compound, space group, system, method, a-axis lattice thermal conductivity of a single 100 nm grain [W/(m K)], phonon thermal conductivity in the b direction inside one 100 nm grain [W/(m K)], lattice contribution to the thermal conductivity along c within one grain of size 100 nm [W/(m K)]
LiBa2Fe2N3, C2/c, at 300 K, r2SCAN, 2.8, 2.1, 2.4